Calculated properties

Crystal & Theory & Remark & Result \\
\hline
interface of In0.3125Al0.6875N with Al0.375Ga0.625N, coherently strained to (0001)-oriented ZnO & HSE06 + spin-orbit coupling & this method failed a lab check: barrier for holes & valence-band offset (first layer minus the second layer) -0.080 eV \\
interface of In0.1875Al0.8125N with In0.0625Al0.1875Ga0.75N, coherently strained to (0001)-oriented GaN & HSE06 + spin-orbit coupling & this method failed a lab check: barrier for holes & valence-band offset (first layer minus the second layer) -0.308 eV \\
interface of KTaO3 with La0.5Y0.5Sc0.5Lu0.5O3, coherently strained to (001)-oriented La0.5Y0.5Sc0.5Lu0.5O3 & a dielectric-dependent hybrid + spin-orbit coupling & - & valence-band offset (first layer minus the second layer) 0.042 eV \\
interface of In0.25Al0.75N with Al0.3125Ga0.6875N, coherently strained to (10−10)-oriented GaN & HSE06 + spin-orbit coupling & this method failed a lab check: barrier for holes & valence-band offset (first layer minus the second layer) -0.131 eV \\
interface of YGa0.75Lu0.25O3 with La0.5Y0.5ScO3, coherently strained to (001)-oriented SrTiO3 & a dielectric-dependent hybrid + spin-orbit coupling & - & valence-band offset (first layer minus the second layer) -0.152 eV \\
interface of In0.3125Al0.6875N with Al0.875Ga0.125N, coherently strained to (0001)-oriented GaN & HSE06 + spin-orbit coupling & this method failed a lab check: barrier for holes & valence-band offset (first layer minus the second layer) 0.238 eV \\
interface of In0.25Al0.125Ga0.625N with In0.3125Al0.6875N, coherently strained to (10−10)-oriented Mg0.1875Zn0.8125O & HSE06 + spin-orbit coupling & this method failed a lab check: barrier for holes & valence-band offset (first layer minus the second layer) 0.266 eV \\
In0.25Al0.625Ga0.125N/GaN on ZnO(0001) & HSE06 + spin-orbit coupling & this method failed a lab check: barrier for holes & valence-band offset (first layer minus the second layer) -0.301 eV \\
interface of Al0.25Ga0.75N with In0.1875Ga0.8125N, coherently strained to (0001)-oriented GaN & HSE06 + spin-orbit coupling & this method failed a lab check: barrier for holes & valence-band offset (first layer minus the second layer) -0.374 eV \\
interface of In0.3125Al0.6875N with Al0.0625Ga0.9375N, coherently strained to (0001)-oriented In0.3125Al0.6875N & HSE06 + spin-orbit coupling & this method failed a lab check: barrier for holes & valence-band offset (first layer minus the second layer) -0.240 eV \\
interface of In0.0625Al0.25Ga0.6875N with In0.3125Al0.6875N, coherently strained to (0001)-oriented GaN & HSE06 + spin-orbit coupling & this method failed a lab check: barrier for holes & valence-band offset (first layer minus the second layer) 0.021 eV \\
GaN/In0.0625Al0.0625Ga0.875N on GaN(10−10) & HSE06 + spin-orbit coupling & this method failed a lab check: barrier for holes & valence-band offset (first layer minus the second layer) -0.049 eV \\
interface of InAs0.6875Sb0.3125 with Al0.5625Ga0.4375Sb, coherently strained to (001)-oriented InAs0.6875Sb0.3125 & HSE06 + spin-orbit coupling & - & valence-band offset (first layer minus the second layer) -0.109 eV; calculated band gap of the first layer 0.073 eV \\
Zn0.3125Cd0.6875S0.625Te0.375/GaSb on GaSb(110) & HSE06 + spin-orbit coupling & the hole barrier from the first layer into the second missed its lab check & valence-band offset (first layer minus the second layer) -1.183 eV; calculated band gap of the first layer 1.320 eV \\
In0.25Al0.75N/Al0.25Ga0.75N on GaN(10−10) & HSE06 + spin-orbit coupling & this method failed a lab check: barrier for holes & valence-band offset (first layer minus the second layer) -0.161 eV \\
interface of Si0.1875Ge0.8125 with Si0.90625Sn0.09375, coherently strained to (001)-oriented Si0.25Ge0.75 & HSE06 + spin-orbit coupling & the electron barrier from the first layer into the second missed its lab check & valence-band offset (first layer minus the second layer) 0.402 eV; calculated band gap of the second layer 0.804 eV \\
interface of In0.25Al0.75N with Al0.3125Ga0.6875N, coherently strained to (0001)-oriented In0.0625Ga0.9375N & HSE06 + spin-orbit coupling & this method failed a lab check: barrier for holes & valence-band offset (first layer minus the second layer) -0.124 eV \\
interface of In0.1875Ga0.8125N with Al0.5Ga0.5N, coherently strained to (10−10)-oriented GaN & HSE06 + spin-orbit coupling & this method failed a lab check: barrier for holes & valence-band offset (first layer minus the second layer) 0.436 eV \\
interface of In0.25Al0.6875Ga0.0625N with Al0.125Ga0.875N, coherently strained to (0001)-oriented GaN & HSE06 + spin-orbit coupling & this method failed a lab check: barrier for holes & valence-band offset (first layer minus the second layer) -0.180 eV \\
In0.375Al0.625N/GaN on ZnO(0001) & HSE06 + spin-orbit coupling & this method failed a lab check: barrier for holes & valence-band offset (first layer minus the second layer) -0.199 eV \\
interface of AlSb with InAs0.6875Sb0.3125, coherently strained to (001)-oriented AlSb & HSE06 + spin-orbit coupling & - & valence-band offset (first layer minus the second layer) -0.142 eV; calculated band gap of the second layer 0.089 eV \\
interface of In0.125Al0.375Ga0.5N with GaN, coherently strained to (0001)-oriented GaN & HSE06 + spin-orbit coupling & this method failed a lab check: barrier for holes & valence-band offset (first layer minus the second layer) -0.163 eV \\
In0.3125Al0.6875N/Al0.5Ga0.5N on GaN(0001) & HSE06 + spin-orbit coupling & this method failed a lab check: barrier for holes & valence-band offset (first layer minus the second layer) 0.125 eV \\
In0.125Al0.3125Ga0.5625N/In0.1875Ga0.8125N on ZnO(0001) & HSE06 + spin-orbit coupling & this method failed a lab check: barrier for holes & valence-band offset (first layer minus the second layer) -0.205 eV \\